Computed values

YMg₂In (space group #216) by r2SCAN → interband ε2 at 0.5 eV 77, interband ε2 at 0.75 eV 90, interband ε2 at 1 eV 37, interband ε2 at 1.25 eV 15, interband ε2 at 1.5 eV 14, interband ε2 at 2 eV 31
MgIn₅Ga (space group #123) by r2SCAN → interband ε2 at 0.5 eV 125, interband ε2 at 0.75 eV 85, interband ε2 at 1 eV 62, interband ε2 at 1.25 eV 69, interband ε2 at 1.5 eV 44, interband ε2 at 2 eV 20
Y₂Pd₂Pb (space group #127) by r2SCAN → interband ε2 at 0.5 eV 53, interband ε2 at 0.75 eV 46, interband ε2 at 1 eV 36, interband ε2 at 1.25 eV 20, interband ε2 at 1.5 eV 18, interband ε2 at 2 eV 17
Ag₉Au₂Zn (space group #123) by r2SCAN → interband ε2 at 3 eV 2.2, interband ε2 at 5 eV 4.1
CuAu₅Bi (space group #123) by r2SCAN → interband ε2 at 3 eV 8.3, interband ε2 at 5 eV 4.7
Sc₃Ni₃Al (space group #63) by r2SCAN → interband ε2 at 3 eV 12, interband ε2 at 5 eV 6.4
BaSrCuGe₂Si (space group #69) by r2SCAN → interband ε2 at 3 eV 13, interband ε2 at 5 eV 6.9
AuSn₂Te (space group #160) by r2SCAN+rVV10 → interband ε2 at 3 eV 11, interband ε2 at 5 eV 4.0
CsZnSbTe₃ (space group #63) by r2SCAN+rVV10 → interband ε2 at 3 eV 12, interband ε2 at 5 eV 5.8
Au (space group #166) by r2SCAN → interband ε2 at 3 eV 7.3, interband ε2 at 5 eV 4.4
MgNi2In (space group P4/mmm) by r2SCAN → interband ε2 at 0.5 eV 34, interband ε2 at 0.75 eV 13, interband ε2 at 1 eV 12, interband ε2 at 1.25 eV 13, interband ε2 at 1.5 eV 13, interband ε2 at 2 eV 9.5
La₂Mg₄NiRu (space group #38) by r2SCAN → interband ε2 at 3 eV 12, interband ε2 at 5 eV 4.3
Y₂Ni₄AlGe₃ (space group #115) by r2SCAN → interband ε2 at 0.5 eV 77, interband ε2 at 0.75 eV 40, interband ε2 at 1 eV 24, interband ε2 at 1.25 eV 16, interband ε2 at 1.5 eV 12, interband ε2 at 2 eV 12
TiSnSb (space group #70) by r2SCAN → interband ε2 at 3 eV 22, interband ε2 at 5 eV 11
SrFe₂Ga₉ (space group #191) by r2SCAN → interband ε2 at 0.5 eV 23, interband ε2 at 0.75 eV 25, interband ε2 at 1 eV 26, interband ε2 at 1.25 eV 31, interband ε2 at 1.5 eV 34, interband ε2 at 2 eV 39
V₂AuAl (space group #123) by r2SCAN → interband ε2 at 3 eV 20, interband ε2 at 5 eV 7.4
Tl2MnBr4Cl (space group P4/mmm) by r2SCAN+U+rVV10 → interband ε2 at 3 eV 0.66, interband ε2 at 5 eV 6.2
CrMnFe2 (space group F-43m) by r2SCAN → interband ε2 at 0.5 eV 44, interband ε2 at 0.75 eV 40, interband ε2 at 1 eV 47, interband ε2 at 1.25 eV 44, interband ε2 at 1.5 eV 37, interband ε2 at 2 eV 26
Ni₉S₈ (space group #225) by r2SCAN → interband ε2 at 3 eV 5.1, interband ε2 at 5 eV 6.6
ZnIn₅Ga (space group #15) by r2SCAN → interband ε2 at 0.5 eV 255, interband ε2 at 0.75 eV 130, interband ε2 at 1 eV 77, interband ε2 at 1.25 eV 50, interband ε2 at 1.5 eV 33, interband ε2 at 2 eV 15
Ba3Al2Ge2 (space group C2/m) by r2SCAN → interband ε2 at 0.5 eV 17, interband ε2 at 0.75 eV 19, interband ε2 at 1 eV 13, interband ε2 at 1.25 eV 12, interband ε2 at 1.5 eV 12, interband ε2 at 2 eV 12
BaPt₂Ge (space group #62) by r2SCAN → interband ε2 at 0.5 eV 18, interband ε2 at 0.75 eV 34, interband ε2 at 1 eV 36, interband ε2 at 1.25 eV 24, interband ε2 at 1.5 eV 24, interband ε2 at 2 eV 22
Sc₆Pt₂In (space group #71) by r2SCAN → interband ε2 at 3 eV 10, interband ε2 at 5 eV 8.5
Sr₂Ru₂BP₂ (space group #12) by r2SCAN → interband ε2 at 3 eV 9.6, interband ε2 at 5 eV 6.2